Simulation summary

[DFT (LDA)] La4Te2Se2H3F [Cm] (remark: doubtful: it includes the strain energy of another functional's geometry): mixing energy relative to La2TeSeH2 and La2TeSeF2 in the P-6m2 structure = 3.878 meV/atom